Calculated properties

1. transition state of the gas-phase protolysis Pt(MeCp)(CH3)2I + HI → Pt(MeCp)(CH3)I2 + CH4, step 2 of the 2-step singlet mechanism: ωB97X-D3(BJ) d(Pt–C) for the bond broken by the reaction 2.69 Å, Mayer bond order for the platinum–carbon bond that undergoes cleavage in the reaction 0.29, d(H–I) for the bond broken by the reaction 3.07 Å, Mayer bond order for the hydrogen–iodine bond that undergoes cleavage in the reaction 0.00, distance between the Pt and I atoms that become bonded in the reaction 3.97 Å, Mayer bond order of the Pt–I bond formed in the reaction 0.20
2. a-SiOₓ (x = 1.5, Si44O66 model), reaction Si-Si + HCl → Si-Cl + H-Si of one molecule with one Si-Si bond, at the saddle point for a chosen 2.37 Å Si–Si bond whose attacked Si is bonded to 3 O and 1 Si and whose leaving Si is bonded to 2 O and 2 Si at 99°, 109° and 117° to it: r2SCAN+rVV10 (remark: the glass is a bond-switching model; other bonds change too) imaginary frequency (rest of the glass fixed) 770 1/cm, distance between the attacked and leaving Si atoms 2.71 Å, distance between the attacked Si and the Cl of the molecule 3.03 Å, distance d(Cl–H) between the molecule's Cl and the H being transferred 1.68 Å, Si(leaving)–H(transferred) distance 1.80 Å